DFT results

[r²SCAN] CaPb2OsO6 in P21/c: largest atom-resolved magnetic moment = 0.96 Bohr magnetons, saturation magnetic polarisation Js = 0.17 T, magnitude of the spin polarisation P at the Fermi energy = 100 %, energy gain of the FM state over the most stable alternative spin configuration = 30 meV per magnetic atom
[BEEF-vdW] CaEuNH in R-3m (remark: the magnetic order is undecided): largest atom-resolved magnetic moment = 6.63 Bohr magnetons, saturation magnetic polarisation Js = 1.19 T, energy gain of the FM state over the most stable alternative spin configuration = 0.0 meV per magnetic atom
[r2SCAN+U] CrWO3 in #148: largest atom-resolved magnetic moment = 2.41 Bohr magnetons, saturation magnetic polarisation Js = 0.00 T, energy gain of the FM state over the most stable alternative spin configuration = -264 meV per magnetic atom
[r²SCAN] Fe5Ru4Ge3 in I4/mmm: largest atom-resolved magnetic moment = 3.18 Bohr magnetons, saturation magnetic polarisation Js = 1.13 T, magnitude of the spin polarisation P at the Fermi energy = 15 %, energy gain of the FM state over the most stable alternative spin configuration = 75 meV per magnetic atom